Relaxed structures from a DFT study of Al substituting for Ru at the coincidence interface of RuAl(110) with O-terminated α-quartz SiO2(0001)

They can include metastable forms and reference structures, such as a clean host or a free molecule. Learned potentials proposed many of the starting structures, and made any amorphous part.

A slab (Al66O72Ru66Si30, net moment 1.7 μB), relaxed in r2SCAN with the first 38 atoms held:
234
Lattice="0 8.4365 0 -14.9137 0 0 0 0 36.77" pbc="T T F"
Si -7.204 1.386 15.148
Si -12.244 1.448 15.185
Si -4.684 5.603 15.159
Si -9.737 5.685 15.162
Si -14.626 5.866 15.25
Si -2.287 1.564 15.309
O -5.94 1.934 15.997
O -3.353 5.96 16.013
O -13.342 0.714 16.137
O -10.944 1.733 16.104
O -10.786 4.905 16.141
O -5.75 5.009 16.231
O -13.321 6.007 16.181
O -8.534 6.11 16.173
O -8.107 0.61 16.287
O -1.005 1.626 16.315
O -3.445 1.168 16.419
O -0.766 5.387 16.441
Al -2.356 5.418 17.439
Al -5.171 1.172 17.478
Al -14.395 1.254 17.497
Ru -10.044 3.383 17.598
Ru -6.549 3.363 17.613
Al -11.093 0.989 17.743
Al -8.234 5.227 17.739
Al -11.251 5.661 17.727
Ru -9.485 7.542 17.656
Ru -12.856 7.611 17.681
Ru -3.693 7.573 17.708
Al -8.305 1.555 17.815
Ru -0.801 3.388 17.809
Al -14.129 5.356 17.78
Ru -6.838 7.683 17.772
Al -2.236 1.227 17.909
Ru -3.743 3.349 17.896
Al -5.337 5.646 17.859
Ru -0.823 7.485 17.901
Ru -12.723 3.238 17.984
O -13.85 2.838 6.516
O -3.941 2.79 6.519
O -1.363 6.989 6.504
O -8.908 2.72 6.585
O -11.407 6.955 6.596
O -6.419 6.983 6.591
O -14.808 1.984 7.496
O -4.862 2.014 7.594
O -12.312 6.103 7.624
O -2.321 6.218 7.551
O -9.785 1.904 7.668
O -7.322 6.194 7.673
Si -13.894 3.19 8.093
Si -8.885 3.176 8.136
Si -3.904 3.24 8.072
Si -6.386 7.44 8.142
Si -1.37 7.438 8.057
Si -11.424 7.354 8.164
O -2.024 0.367 8.548
O -7.046 0.358 8.65
O -9.603 4.502 8.648
O -4.53 4.61 8.581
O -12.161 0.23 8.692
O -14.596 4.507 8.653
O -2.671 2.876 9.044
O -12.682 2.799 9.082
O -7.62 2.885 9.1
O -10.179 7.028 9.14
O -5.139 7.108 9.112
O -0.158 7.075 9.058
Si -2.125 1.498 9.685
Si -14.579 5.693 9.739
Si -4.608 5.717 9.746
Si -12.166 1.428 9.768
Si -7.103 1.506 9.775
Si -9.632 5.644 9.783
O -10.679 1.66 10.346
O -13.098 5.897 10.348
O -0.686 1.807 10.356
O -8.163 5.87 10.413
O -3.164 5.987 10.424
O -5.652 1.75 10.45
O -3.145 0.978 10.83
O -8.157 1.051 10.914
O -5.642 5.191 10.874
O -13.168 1.051 10.991
O -10.643 5.183 10.966
O -0.664 5.325 10.96
Si -4.582 1.188 11.53
Si -9.639 1.252 11.515
Si -7.1 5.387 11.537
Si -14.645 1.339 11.578
Si -12.116 5.462 11.56
Si -2.138 5.508 11.581
O -5.073 8.215 12.142
O -0.335 0.001 12.245
O -7.546 3.987 12.212
O -2.606 4.081 12.176
O -10.071 8.3 12.213
O -12.646 4.136 12.306
O -9.652 2.457 12.59
O -12.093 6.669 12.631
O -4.419 2.253 12.739
O -14.618 2.487 12.717
O -7.029 6.535 12.671
O -2.111 6.602 12.78
Si -8.616 3.459 13.311
Si -3.534 3.455 13.336
Si -6.039 7.633 13.307
Si -11.106 7.739 13.32
Si -13.642 3.555 13.438
Si -1.216 7.783 13.425
O -6.902 0.408 13.913
O -11.974 0.524 13.895
O -4.505 4.581 13.928
O -9.375 4.741 13.912
O -14.522 4.74 14.098
O -2.161 0.431 14.164
O -7.92 2.687 14.528
O -5.181 6.995 14.502
O -10.321 7.053 14.541
O -12.827 2.853 14.633
O -2.597 2.951 14.567
O -0.221 7.22 14.565
Ru -12.732 1.353 19.648
Ru -6.72 1.248 19.701
Ru -3.725 5.443 19.714
Ru -9.724 5.492 19.737
Ru -0.831 5.542 19.742
Ru -0.733 1.232 19.795
Ru -9.74 1.259 19.776
Ru -3.823 1.291 19.784
Al -8.245 3.376 19.76
Al -5.326 3.401 19.848
Ru -12.699 5.44 19.759
Ru -6.782 5.498 19.777
Al -11.221 7.582 19.754
Al -5.24 7.584 19.804
Al -14.32 3.422 19.93
Al -11.103 3.401 19.913
Al -2.23 3.351 19.894
Al -14.136 7.592 19.855
Al -8.26 7.598 19.858
Al -2.348 7.637 19.881
Al -8.213 1.248 21.873
Al -14.184 1.266 21.913
Al -11.24 1.277 21.89
Al -5.291 1.275 21.911
Al -2.284 1.256 21.896
Ru -12.711 3.38 21.925
Ru -9.695 3.365 21.942
Ru -6.779 3.382 21.896
Ru -3.778 3.368 21.919
Al -14.217 5.489 21.892
Al -11.205 5.477 21.897
Al -8.257 5.503 21.901
Al -5.248 5.475 21.874
Al -2.292 5.492 21.915
Ru -12.692 7.591 21.896
Ru -9.747 7.602 21.91
Ru -6.741 7.587 21.925
Ru -3.793 7.595 21.925
Ru -0.779 7.593 21.912
Ru -0.798 3.373 21.973
Ru -12.718 1.243 24.026
Ru -9.724 1.279 24.014
Ru -6.758 1.264 24.024
Ru -3.774 1.263 24.012
Ru -0.787 1.262 24.013
Al -14.165 3.372 24.037
Al -11.24 3.373 24.023
Al -8.211 3.377 24.045
Al -5.292 3.371 24.003
Al -2.299 3.375 24.038
Ru -12.723 5.503 24.018
Ru -9.728 5.468 24.027
Ru -6.745 5.486 24.011
Ru -3.783 5.486 24.016
Ru -0.784 5.485 24.014
Al -14.221 7.592 24.022
Al -11.212 7.591 24.023
Al -8.263 7.59 24.035
Al -5.26 7.596 24.049
Al -2.269 7.59 24.023
Al -11.222 1.266 26.037
Al -11.233 5.483 26.037
Al -8.234 1.235 26.091
Al -14.231 1.285 26.1
Al -5.257 1.258 26.125
Al -2.274 1.255 26.105
Ru -3.826 3.375 26.095
Ru -0.758 3.375 26.11
Al -14.226 5.462 26.1
Al -8.224 5.514 26.087
Al -5.261 5.491 26.128
Al -2.275 5.493 26.105
Ru -3.734 7.592 26.138
Ru -9.685 3.376 26.235
Ru -6.811 3.374 26.207
Ru -12.774 7.593 26.241
Ru -9.828 7.59 26.245
Ru -6.755 7.594 26.152
Ru -0.734 7.591 26.201
Ru -12.63 3.372 26.251
Al -2.304 3.373 27.986
Ru -9.781 1.193 28.142
Ru -12.676 1.335 28.14
Ru -12.678 5.412 28.141
Ru -9.78 5.555 28.137
Al -14.325 3.373 28.241
Al -5.248 3.375 28.188
Al -8.148 7.593 28.236
Al -5.225 7.593 28.156
Ru -6.758 1.288 28.259
Ru -3.733 1.267 28.325
Ru -0.808 1.254 28.286
Ru -6.759 5.462 28.26
Ru -3.733 5.481 28.328
Ru -0.807 5.493 28.286
Al -2.247 7.591 28.254
Ru -8.394 3.373 28.438
Ru -14.088 7.592 28.446
Ru -10.967 3.376 28.476
Ru -11.499 7.59 28.48
Al -5.268 1.247 30.134
Al -5.27 5.501 30.134
Al -14.123 1.196 30.155
Al -8.34 1.353 30.164
Al -2.225 1.977 30.223
Ru -12.752 3.372 30.212
Al -2.223 4.767 30.222
Al -8.343 5.393 30.162
Al -14.123 5.548 30.156
Ru -9.698 7.591 30.208
Al -11.228 1.265 30.271
Al -11.227 5.481 30.271

A slab (Al67O72Ru65Si30, net moment 3 μB), relaxed in r2SCAN with the first 38 atoms held:
234
Lattice="0 8.4365 0 -14.9137 0 0 0 0 36.77" pbc="T T F"
Si -7.204 1.386 15.148
Si -12.244 1.448 15.185
Si -4.684 5.603 15.159
Si -9.737 5.685 15.162
Si -14.626 5.866 15.25
Si -2.287 1.564 15.309
O -5.94 1.934 15.997
O -3.353 5.96 16.013
O -13.342 0.714 16.137
O -10.944 1.733 16.104
O -10.786 4.905 16.141
O -5.75 5.009 16.231
O -13.321 6.007 16.181
O -8.534 6.11 16.173
O -8.107 0.61 16.287
O -1.005 1.626 16.315
O -3.445 1.168 16.419
O -0.766 5.387 16.441
Al -2.356 5.418 17.439
Al -5.171 1.172 17.478
Al -14.395 1.254 17.497
Ru -10.044 3.383 17.598
Ru -6.549 3.363 17.613
Al -11.093 0.989 17.743
Al -8.234 5.227 17.739
Al -11.251 5.661 17.727
Ru -9.485 7.542 17.656
Ru -12.856 7.611 17.681
Ru -3.693 7.573 17.708
Al -8.305 1.555 17.815
Ru -0.801 3.388 17.809
Al -14.129 5.356 17.78
Ru -6.838 7.683 17.772
Al -2.236 1.227 17.909
Ru -3.743 3.349 17.896
Al -5.337 5.646 17.859
Ru -0.823 7.485 17.901
Ru -12.723 3.238 17.984
O -13.851 2.839 6.516
O -3.94 2.79 6.52
O -1.364 6.989 6.505
O -8.907 2.719 6.586
O -11.407 6.955 6.597
O -6.419 6.984 6.592
O -14.807 1.983 7.496
O -4.861 2.014 7.595
O -12.311 6.102 7.625
O -2.321 6.218 7.552
O -9.785 1.904 7.669
O -7.321 6.194 7.673
Si -13.894 3.189 8.094
Si -8.885 3.176 8.137
Si -3.903 3.24 8.072
Si -6.386 7.44 8.143
Si -1.37 7.438 8.057
Si -11.424 7.354 8.165
O -2.024 0.367 8.549
O -9.603 4.503 8.648
O -4.53 4.609 8.582
O -12.162 0.229 8.693
O -7.047 0.357 8.651
O -14.597 4.506 8.655
O -2.671 2.877 9.045
O -12.681 2.799 9.082
O -7.62 2.885 9.101
O -10.179 7.028 9.141
O -5.139 7.108 9.112
O -0.158 7.074 9.058
Si -2.125 1.498 9.686
Si -14.579 5.693 9.74
Si -4.608 5.717 9.746
Si -12.166 1.428 9.768
Si -7.103 1.506 9.776
Si -9.632 5.644 9.783
O -10.678 1.659 10.346
O -13.098 5.897 10.349
O -0.686 1.807 10.356
O -8.163 5.87 10.413
O -3.164 5.987 10.425
O -5.652 1.749 10.45
O -3.145 0.978 10.831
O -8.156 1.051 10.916
O -5.642 5.191 10.874
O -13.168 1.052 10.992
O -10.643 5.182 10.966
O -0.664 5.326 10.961
Si -4.581 1.187 11.531
Si -9.639 1.252 11.516
Si -7.1 5.387 11.538
Si -14.644 1.339 11.579
Si -12.116 5.461 11.561
Si -2.138 5.508 11.582
O -5.073 8.215 12.143
O -0.335 0.001 12.245
O -7.546 3.987 12.212
O -2.606 4.081 12.176
O -10.071 8.3 12.213
O -12.646 4.135 12.306
O -9.653 2.457 12.59
O -12.093 6.668 12.632
O -4.419 2.253 12.74
O -14.619 2.487 12.719
O -7.029 6.535 12.671
O -2.112 6.603 12.781
Si -8.616 3.459 13.312
Si -3.534 3.455 13.337
Si -6.039 7.633 13.307
Si -11.106 7.739 13.321
Si -13.642 3.555 13.438
Si -1.216 7.783 13.425
O -6.902 0.408 13.913
O -11.974 0.524 13.895
O -4.506 4.581 13.928
O -9.375 4.741 13.912
O -14.522 4.74 14.098
O -2.161 0.431 14.164
O -7.92 2.687 14.529
O -5.181 6.995 14.503
O -10.321 7.054 14.542
O -12.827 2.853 14.633
O -2.597 2.951 14.567
O -0.221 7.22 14.565
Ru -12.731 1.353 19.648
Ru -6.721 1.247 19.701
Ru -3.725 5.444 19.715
Ru -9.725 5.491 19.739
Ru -0.831 5.543 19.742
Ru -0.731 1.234 19.794
Ru -9.741 1.259 19.778
Ru -3.823 1.291 19.784
Al -8.244 3.375 19.762
Al -5.327 3.401 19.847
Ru -12.698 5.442 19.76
Ru -6.784 5.499 19.777
Al -11.219 7.583 19.753
Al -5.241 7.584 19.804
Al -14.318 3.423 19.926
Al -11.104 3.402 19.91
Al -2.23 3.352 19.892
Al -14.135 7.593 19.856
Al -8.264 7.599 19.86
Al -2.347 7.638 19.879
Al -14.18 1.263 21.914
Al -11.24 1.278 21.895
Al -8.219 1.251 21.879
Al -5.293 1.274 21.909
Al -2.279 1.258 21.895
Ru -12.711 3.381 21.92
Ru -9.698 3.366 21.94
Ru -6.777 3.383 21.898
Ru -3.777 3.369 21.918
Al -14.213 5.494 21.892
Al -11.206 5.478 21.903
Al -8.263 5.502 21.907
Al -5.247 5.477 21.871
Al -2.288 5.491 21.914
Ru -12.687 7.592 21.897
Ru -9.751 7.603 21.918
Ru -6.745 7.587 21.922
Ru -3.791 7.596 21.921
Ru -0.781 7.594 21.912
Ru -0.795 3.374 21.966
Ru -12.716 1.26 24.031
Ru -9.735 1.275 24.028
Ru -6.758 1.267 24.02
Ru -3.769 1.265 24.007
Ru -0.781 1.27 24.01
Al -14.166 3.372 24.034
Al -11.238 3.374 24.019
Al -8.216 3.378 24.039
Al -5.286 3.371 24.007
Al -2.294 3.376 24.033
Ru -12.722 5.486 24.023
Ru -9.738 5.472 24.042
Ru -6.743 5.484 24.007
Ru -3.78 5.487 24.011
Ru -0.777 5.479 24.011
Al -14.21 7.593 24.004
Al -11.229 7.592 24.046
Al -8.259 7.59 24.033
Al -5.264 7.597 24.038
Al -2.268 7.59 24.016
Al -8.227 1.236 26.089
Al -14.211 1.269 26.132
Al -11.25 1.259 26.102
Al -5.259 1.263 26.116
Al -2.269 1.26 26.11
Ru -3.809 3.375 26.096
Ru -0.748 3.375 26.094
Al -14.207 5.48 26.132
Al -11.259 5.491 26.102
Al -8.217 5.513 26.085
Al -5.263 5.487 26.12
Al -2.27 5.489 26.109
Ru -6.748 7.594 26.146
Ru -3.749 7.592 26.119
Ru -0.778 7.592 26.13
Ru -12.625 3.374 26.238
Ru -9.685 3.376 26.194
Ru -6.811 3.374 26.206
Ru -12.748 7.594 26.163
Ru -9.803 7.591 26.247
Al -2.261 3.374 27.996
Ru -9.729 5.548 28.15
Ru -9.731 1.201 28.155
Al -14.236 3.372 28.168
Al -5.249 3.375 28.173
Al -8.132 7.593 28.233
Al -5.217 7.593 28.157
Al -2.279 7.592 28.221
Ru -12.719 1.257 28.262
Ru -6.748 1.287 28.26
Ru -3.741 1.274 28.297
Ru -0.806 1.254 28.336
Ru -12.722 5.489 28.265
Ru -6.749 5.463 28.264
Ru -3.74 5.474 28.296
Ru -0.805 5.493 28.334
Al -14.25 7.592 28.271
Ru -10.997 3.376 28.416
Ru -8.398 3.373 28.418
Ru -11.411 7.589 28.449
Al -5.248 1.281 30.136
Al -5.246 5.468 30.136
Al -8.299 1.386 30.181
Al -2.299 1.939 30.23
Al -2.301 4.807 30.23
Al -8.303 5.358 30.181
Ru -9.602 7.591 30.247
Al -11.174 1.211 30.279
Al -14.3 1.708 30.256
Ru -12.557 3.373 30.337
Al -14.304 5.033 30.258
Al -11.171 5.533 30.279

A slab (Al66O72Ru66Si30, net moment 1.2 μB), relaxed in r2SCAN with the first 38 atoms held:
234
Lattice="0 8.4365 0 -14.9137 0 0 0 0 36.77" pbc="T T F"
Si -7.204 1.386 15.148
Si -12.244 1.448 15.185
Si -4.684 5.603 15.159
Si -9.737 5.685 15.162
Si -14.626 5.866 15.25
Si -2.287 1.564 15.309
O -5.94 1.934 15.997
O -3.353 5.96 16.013
O -13.342 0.714 16.137
O -10.944 1.733 16.104
O -10.786 4.905 16.141
O -5.75 5.009 16.231
O -13.321 6.007 16.181
O -8.534 6.11 16.173
O -8.107 0.61 16.287
O -1.005 1.626 16.315
O -3.445 1.168 16.419
O -0.766 5.387 16.441
Al -2.356 5.418 17.439
Al -5.171 1.172 17.478
Al -14.395 1.254 17.497
Ru -10.044 3.383 17.598
Ru -6.549 3.363 17.613
Al -11.093 0.989 17.743
Al -8.234 5.227 17.739
Al -11.251 5.661 17.727
Ru -9.485 7.542 17.656
Ru -12.856 7.611 17.681
Ru -3.693 7.573 17.708
Al -8.305 1.555 17.815
Ru -0.801 3.388 17.809
Al -14.129 5.356 17.78
Ru -6.838 7.683 17.772
Al -2.236 1.227 17.909
Ru -3.743 3.349 17.896
Al -5.337 5.646 17.859
Ru -0.823 7.485 17.901
Ru -12.723 3.238 17.984
O -13.851 2.838 6.516
O -3.94 2.79 6.52
O -1.364 6.989 6.505
O -8.907 2.719 6.586
O -11.407 6.955 6.597
O -6.419 6.984 6.592
O -14.807 1.983 7.496
O -4.862 2.014 7.595
O -12.312 6.102 7.625
O -2.321 6.218 7.552
O -9.785 1.904 7.669
O -7.322 6.194 7.673
Si -13.894 3.189 8.094
Si -8.885 3.176 8.137
Si -3.903 3.24 8.072
Si -6.386 7.44 8.143
Si -1.371 7.438 8.057
Si -11.425 7.354 8.165
O -2.024 0.367 8.549
O -9.603 4.503 8.648
O -4.53 4.61 8.582
O -12.162 0.229 8.693
O -7.047 0.357 8.651
O -14.597 4.506 8.655
O -2.671 2.877 9.045
O -12.681 2.799 9.082
O -7.621 2.885 9.101
O -10.18 7.028 9.141
O -5.139 7.108 9.113
O -0.158 7.075 9.058
Si -2.125 1.498 9.686
Si -14.579 5.693 9.74
Si -4.608 5.717 9.746
Si -12.166 1.429 9.769
Si -7.103 1.506 9.776
Si -9.632 5.644 9.784
O -10.678 1.659 10.346
O -13.098 5.897 10.349
O -0.686 1.807 10.356
O -8.163 5.87 10.413
O -3.164 5.987 10.425
O -5.652 1.75 10.45
O -3.145 0.978 10.831
O -8.156 1.051 10.916
O -5.643 5.191 10.874
O -13.168 1.052 10.992
O -10.643 5.183 10.966
O -0.664 5.326 10.961
Si -4.582 1.187 11.531
Si -9.639 1.251 11.516
Si -7.1 5.387 11.538
Si -14.645 1.339 11.579
Si -12.116 5.461 11.561
Si -2.138 5.508 11.582
O -5.074 8.215 12.142
O -0.335 0.001 12.245
O -7.546 3.987 12.211
O -2.606 4.081 12.176
O -10.072 8.299 12.213
O -12.646 4.135 12.306
O -9.653 2.457 12.591
O -12.093 6.667 12.632
O -4.419 2.252 12.74
O -14.619 2.487 12.719
O -7.03 6.534 12.672
O -2.111 6.602 12.781
Si -8.616 3.459 13.312
Si -3.534 3.455 13.337
Si -6.039 7.633 13.307
Si -11.106 7.738 13.321
Si -13.642 3.555 13.438
Si -1.216 7.783 13.425
O -6.902 0.408 13.913
O -11.974 0.524 13.895
O -4.506 4.581 13.928
O -9.375 4.741 13.912
O -14.522 4.74 14.098
O -2.161 0.431 14.164
O -7.92 2.687 14.529
O -5.181 6.995 14.503
O -10.321 7.054 14.541
O -12.827 2.853 14.633
O -2.597 2.951 14.567
O -0.221 7.22 14.565
Ru -12.733 1.353 19.648
Ru -6.72 1.248 19.701
Ru -3.725 5.443 19.714
Ru -9.724 5.492 19.737
Ru -0.831 5.542 19.742
Ru -0.733 1.232 19.795
Ru -9.74 1.259 19.776
Ru -3.823 1.291 19.784
Al -8.246 3.376 19.76
Al -5.326 3.401 19.849
Ru -12.699 5.44 19.759
Ru -6.782 5.498 19.777
Al -11.221 7.582 19.754
Al -5.24 7.584 19.804
Al -14.32 3.422 19.93
Al -11.104 3.402 19.913
Al -2.229 3.351 19.894
Al -14.137 7.592 19.855
Al -8.26 7.598 19.858
Al -2.347 7.637 19.881
Al -8.214 1.248 21.873
Al -14.183 1.266 21.913
Al -11.24 1.277 21.89
Al -5.291 1.275 21.911
Al -2.284 1.257 21.896
Ru -12.711 3.38 21.925
Ru -9.695 3.365 21.943
Ru -6.78 3.382 21.896
Ru -3.778 3.368 21.919
Al -14.217 5.49 21.892
Al -11.205 5.477 21.897
Al -8.257 5.503 21.901
Al -5.248 5.475 21.874
Al -2.292 5.492 21.915
Ru -12.693 7.591 21.896
Ru -9.747 7.602 21.91
Ru -6.741 7.587 21.924
Ru -3.793 7.595 21.925
Ru -0.779 7.593 21.912
Ru -0.798 3.373 21.973
Ru -12.718 1.243 24.026
Ru -9.724 1.279 24.014
Ru -6.758 1.264 24.023
Ru -3.774 1.263 24.012
Ru -0.787 1.263 24.013
Al -14.165 3.373 24.038
Al -11.241 3.374 24.023
Al -8.212 3.377 24.045
Al -5.292 3.371 24.003
Al -2.299 3.375 24.038
Ru -12.723 5.503 24.018
Ru -9.728 5.468 24.027
Ru -6.745 5.486 24.011
Ru -3.783 5.487 24.016
Ru -0.784 5.485 24.014
Al -14.221 7.592 24.022
Al -11.212 7.592 24.023
Al -8.263 7.59 24.034
Al -5.26 7.596 24.049
Al -2.269 7.59 24.023
Al -11.222 1.266 26.037
Al -11.233 5.482 26.037
Al -8.234 1.235 26.091
Al -14.231 1.286 26.1
Al -5.257 1.258 26.125
Al -2.275 1.255 26.105
Ru -3.825 3.375 26.096
Ru -0.758 3.375 26.111
Al -14.226 5.462 26.1
Al -8.224 5.514 26.086
Al -5.261 5.491 26.128
Al -2.276 5.493 26.105
Ru -3.734 7.592 26.138
Ru -9.684 3.376 26.235
Ru -6.812 3.374 26.206
Ru -12.774 7.594 26.241
Ru -9.828 7.59 26.244
Ru -6.754 7.594 26.151
Ru -0.734 7.591 26.202
Ru -12.63 3.372 26.253
Al -2.304 3.373 27.987
Ru -9.781 1.193 28.14
Ru -12.677 1.336 28.14
Ru -12.678 5.412 28.141
Ru -9.78 5.555 28.136
Al -14.326 3.373 28.243
Al -5.25 3.375 28.187
Al -8.149 7.593 28.233
Al -5.224 7.593 28.157
Ru -6.759 1.287 28.259
Ru -3.734 1.267 28.325
Ru -0.809 1.253 28.286
Ru -6.76 5.464 28.26
Ru -3.734 5.48 28.328
Ru -0.808 5.494 28.286
Al -2.249 7.592 28.254
Ru -8.393 3.373 28.439
Ru -14.086 7.592 28.447
Ru -10.965 3.376 28.478
Ru -11.496 7.591 28.478
Al -5.269 1.249 30.134
Al -5.271 5.497 30.134
Al -14.125 1.2 30.155
Al -8.342 1.361 30.163
Al -2.226 1.976 30.223
Ru -12.748 3.372 30.213
Al -2.224 4.768 30.222
Al -8.345 5.386 30.161
Al -14.125 5.545 30.155
Ru -9.694 7.591 30.208
Al -11.228 1.261 30.27
Al -11.228 5.485 30.27

A slab (Al67O72Ru65Si30, net moment 0.6 μB), relaxed in r2SCAN with the first 38 atoms held:
234
Lattice="0 8.4365 0 -14.9137 0 0 0 0 36.77" pbc="T T F"
Si -7.204 1.386 15.148
Si -12.244 1.448 15.185
Si -4.684 5.603 15.159
Si -9.737 5.685 15.162
Si -14.626 5.866 15.25
Si -2.287 1.564 15.309
O -5.94 1.934 15.997
O -3.353 5.96 16.013
O -13.342 0.714 16.137
O -10.944 1.733 16.104
O -10.786 4.905 16.141
O -5.75 5.009 16.231
O -13.321 6.007 16.181
O -8.534 6.11 16.173
O -8.107 0.61 16.287
O -1.005 1.626 16.315
O -3.445 1.168 16.419
O -0.766 5.387 16.441
Al -2.356 5.418 17.439
Al -5.171 1.172 17.478
Al -14.395 1.254 17.497
Ru -10.044 3.383 17.598
Ru -6.549 3.363 17.613
Al -11.093 0.989 17.743
Al -8.234 5.227 17.739
Al -11.251 5.661 17.727
Ru -9.485 7.542 17.656
Ru -12.856 7.611 17.681
Ru -3.693 7.573 17.708
Al -8.305 1.555 17.815
Ru -0.801 3.388 17.809
Al -14.129 5.356 17.78
Ru -6.838 7.683 17.772
Al -2.236 1.227 17.909
Ru -3.743 3.349 17.896
Al -5.337 5.646 17.859
Ru -0.823 7.485 17.901
Ru -12.723 3.238 17.984
O -13.853 2.836 6.517
O -3.941 2.789 6.52
O -1.364 6.989 6.504
O -8.907 2.72 6.585
O -11.408 6.955 6.597
O -6.419 6.984 6.591
O -14.808 1.981 7.498
O -4.862 2.012 7.595
O -12.311 6.101 7.625
O -2.32 6.216 7.551
O -9.784 1.904 7.668
O -7.321 6.193 7.672
Si -13.894 3.187 8.094
Si -8.885 3.175 8.137
Si -3.904 3.238 8.072
Si -6.386 7.439 8.142
Si -1.37 7.436 8.057
Si -11.424 7.353 8.165
O -2.025 0.363 8.551
O -9.602 4.501 8.648
O -4.53 4.607 8.583
O -12.162 0.228 8.694
O -7.047 0.355 8.652
O -14.597 4.504 8.655
O -2.67 2.875 9.044
O -12.68 2.798 9.082
O -7.619 2.884 9.1
O -10.178 7.027 9.14
O -5.138 7.107 9.111
O -0.157 7.073 9.057
Si -2.125 1.497 9.686
Si -14.579 5.691 9.74
Si -4.607 5.716 9.746
Si -12.165 1.428 9.769
Si -7.102 1.506 9.776
Si -9.631 5.644 9.783
O -10.677 1.659 10.345
O -13.097 5.895 10.348
O -5.65 1.749 10.45
O -0.685 1.806 10.355
O -8.162 5.87 10.412
O -3.163 5.987 10.424
O -3.144 0.978 10.833
O -8.155 1.052 10.917
O -5.642 5.192 10.875
O -13.167 1.052 10.992
O -10.642 5.183 10.966
O -0.663 5.326 10.961
Si -4.581 1.187 11.531
Si -9.639 1.252 11.516
Si -7.1 5.387 11.538
Si -14.644 1.339 11.578
Si -12.115 5.462 11.561
Si -2.138 5.507 11.582
O -5.074 8.215 12.142
O -0.334 0.001 12.245
O -7.546 3.987 12.211
O -2.606 4.081 12.176
O -10.071 8.3 12.213
O -12.644 4.136 12.307
O -9.653 2.457 12.591
O -12.093 6.669 12.63
O -4.42 2.253 12.74
O -14.618 2.488 12.717
O -7.03 6.534 12.672
O -2.111 6.603 12.78
Si -8.616 3.459 13.312
Si -3.534 3.455 13.337
Si -6.039 7.633 13.307
Si -11.106 7.739 13.32
Si -13.642 3.555 13.438
Si -1.216 7.783 13.425
O -6.903 0.408 13.913
O -11.974 0.524 13.894
O -4.506 4.581 13.928
O -9.375 4.741 13.912
O -14.522 4.74 14.098
O -2.161 0.431 14.164
O -7.919 2.687 14.528
O -5.181 6.995 14.503
O -10.321 7.053 14.541
O -12.828 2.853 14.633
O -2.597 2.951 14.567
O -0.221 7.22 14.566
Ru -12.733 1.353 19.648
Ru -6.719 1.247 19.7
Ru -3.723 5.441 19.714
Ru -9.724 5.491 19.737
Ru -0.83 5.542 19.744
Ru -0.732 1.233 19.796
Ru -9.74 1.259 19.776
Ru -3.823 1.292 19.784
Al -8.244 3.375 19.759
Al -5.326 3.401 19.849
Ru -12.7 5.442 19.76
Ru -6.783 5.498 19.777
Al -11.219 7.582 19.752
Al -5.238 7.583 19.802
Al -14.32 3.423 19.927
Al -11.104 3.402 19.909
Al -2.229 3.351 19.896
Al -14.137 7.593 19.855
Al -8.262 7.598 19.859
Al -2.345 7.638 19.882
Al -8.215 1.248 21.875
Al -14.183 1.265 21.919
Al -11.24 1.277 21.889
Al -5.291 1.275 21.912
Al -2.28 1.258 21.9
Ru -12.712 3.38 21.917
Ru -9.696 3.365 21.937
Ru -6.778 3.382 21.895
Ru -3.776 3.369 21.92
Al -14.217 5.491 21.898
Al -11.204 5.478 21.897
Al -8.259 5.503 21.903
Al -5.246 5.476 21.874
Al -2.289 5.492 21.919
Ru -12.692 7.591 21.896
Ru -9.75 7.602 21.911
Ru -6.739 7.587 21.92
Ru -3.792 7.596 21.921
Ru -0.776 7.593 21.917
Ru -0.796 3.374 21.973
Ru -12.713 1.254 24.026
Ru -9.729 1.287 24.016
Ru -6.758 1.264 24.024
Ru -3.774 1.267 24.013
Ru -0.785 1.257 24.025
Al -14.173 3.373 24.034
Al -11.245 3.373 24.014
Al -8.208 3.377 24.038
Al -5.294 3.371 24.003
Al -2.292 3.375 24.042
Ru -12.717 5.492 24.018
Ru -9.733 5.46 24.031
Ru -6.745 5.486 24.011
Ru -3.783 5.484 24.016
Ru -0.783 5.492 24.026
Al -14.206 7.592 24.029
Al -11.217 7.591 24.024
Al -8.255 7.59 24.018
Al -5.256 7.596 24.045
Al -2.281 7.591 24.014
Al -11.229 1.244 26.081
Al -8.235 1.244 26.097
Al -14.211 1.285 26.122
Al -5.258 1.255 26.127
Al -2.281 1.265 26.108
Ru -3.834 3.375 26.095
Ru -0.751 3.377 26.122
Al -14.206 5.465 26.122
Al -11.239 5.506 26.081
Al -8.225 5.506 26.093
Al -5.262 5.494 26.129
Al -2.282 5.485 26.109
Ru -6.743 7.594 26.143
Ru -3.732 7.592 26.14
Ru -12.623 3.374 26.217
Ru -9.707 3.376 26.204
Ru -6.818 3.374 26.216
Ru -12.781 7.595 26.189
Ru -9.746 7.591 26.161
Ru -0.764 7.592 26.195
Al -2.319 3.374 27.992
Ru -9.756 1.183 28.191
Ru -12.694 1.294 28.198
Al -14.242 3.374 28.233
Al -5.244 3.375 28.199
Ru -12.695 5.455 28.198
Ru -9.756 5.564 28.188
Al -8.162 7.593 28.217
Al -5.243 7.593 28.161
Ru -6.767 1.299 28.267
Ru -3.744 1.262 28.329
Ru -0.827 1.285 28.296
Ru -6.767 5.45 28.27
Ru -3.742 5.487 28.328
Ru -0.826 5.464 28.299
Al -11.38 7.592 28.257
Al -2.25 7.593 28.264
Ru -11.019 3.376 28.425
Ru -8.438 3.373 28.387
Ru -14.223 7.592 28.404
Al -5.28 1.244 30.145
Al -5.278 5.503 30.145
Al -8.27 1.083 30.201
Al -14.154 1.203 30.173
Al -2.257 1.981 30.236
Al -2.257 4.768 30.237
Al -14.153 5.545 30.176
Al -8.272 5.666 30.2
Ru -9.826 7.593 30.224
Al -11.196 1.374 30.281
Ru -12.774 3.375 30.289
Al -11.197 5.378 30.28
